Calculations on the gas-phase abstraction MoH2Cp2 + F → MoHCp2 + HF with ωB97X-D3(BJ) yield a reaction entropy at 298 K and 1 bar of 25.6 J/(mol K) and a zero-point contribution to the reaction enthalpy of -1.1 kJ/mol.
With ωB97X-D3(BJ), we obtain for the homogeneous gas-phase protolytic reaction between BCl$_{3}$ and CH$_{3}$CH$_{2}$OH producing BCl$_{2}$OCH$_{2}$CH$_{3}$ and HCl a reaction entropy at 298 K and 1 bar of -12.0 J/(mol K) and a zero-point contribution to the reaction enthalpy of -6.5 kJ/mol.
With ωB97X-D3(BJ), we obtain for the homogeneous gas-phase protolytic reaction between Ta(CH$_{3}$O)$_{2}$(NH$_{2}$)$_{3}$ and NH$_{3}$ producing Ta(CH$_{3}$O)(NH$_{2}$)$_{4}$ and CH$_{3}$OH a reaction entropy at 298 K and 1 bar of 18.2 J/(mol K) and a zero-point contribution to the reaction enthalpy of 1.1 kJ/mol.
With ωB97X-D3(BJ), we obtain for the gas-phase abstraction Rh(C2H4)2(acac) + Br → Rh(CH3C(O)CHC(CH2)O)(C2H4)2 + HBr (acac: acetylacetonate) a reaction entropy at 298 K and 1 bar of 25.9 J/(mol K) and a zero-point contribution to the reaction enthalpy of -18.7 kJ/mol.
Calculations on the gas-phase addition WO2Cl2 + SiH3N(CH3)2 → WO(N(CH3)2)(SiH3O)Cl2 with ωB97X-D3(BJ) yield a reaction entropy at 298 K and 1 bar of -163.9 J/(mol K) and a zero-point contribution to the reaction enthalpy of 4.9 kJ/mol.